At the r²SCAN+rVV10 level, a normal Hf-O bond in the near-interface region of HfO2 on GaAs(110) (1.8 Å into the amorphous HfO2 from interface 1, the upper (110) face of GaAs against HfO2, total charge 0, reaction: Hf-O + H2 → Hf-H + H-O) (remark: one path at one site in one model; the products have a lower arrangement; not checked against measurements) shows a final-state energy relative to the isolated neutral site and gas-phase H2 of 1.11 eV.
At the r²SCAN level, a regular Si-O bond near the interface of SiO2 on the polar faces of Al0.25Ga0.75N (1.4 Å into the amorphous SiO2 from interface 2, the N face, (000-1), of Al0.25Ga0.75N against SiO2, total charge 0, reaction: Si-O + H2 → Si-H + H-O) (remark: one path at one site in one model; the bonds that change differ from those named; the products have a lower arrangement; not checked against measurements) shows a final-state energy relative to the isolated neutral site and gas-phase H2 of 1.81 eV.